DFT results

When As3 Ga4 P1 in P-43m, no. 215 is calculated with DFT (r2SCAN), the average second-order on-site IFC of Ga atoms is 157 N/m, the average second-order on-site IFC of As atoms is 188 N/m and the average second-order on-site IFC of P atoms is 185 N/m.

When Sr3Ga3Ge2TaO14 in P321 is calculated with DFT (r2SCAN), the average second-order on-site IFC of Sr atoms is 106 N/m, the average second-order on-site IFC of Ga atoms is 358 N/m, the average second-order on-site IFC of Ge atoms is 607 N/m, the average second-order on-site IFC of Ta atoms is 491 N/m and the average second-order on-site IFC of O atoms is 245 N/m.

We ran r²SCAN+rVV10 on Hg4BeSe5 in I-4 and found that its average second-order on-site IFC of Hg atoms is 68 N/m, its average second-order on-site IFC of Be atoms is 103 N/m and its average second-order on-site IFC of Se atoms is 120 N/m.

We ran DFT (r2SCAN) on Eu1 Ga2 O8 Si2 in P-3, no. 147 and found that its average second-order on-site IFC of Eu atoms is 85 N/m, its average second-order on-site IFC of Ga atoms is 396 N/m, its average second-order on-site IFC of Si atoms is 746 N/m and its average second-order on-site IFC of O atoms is 320 N/m.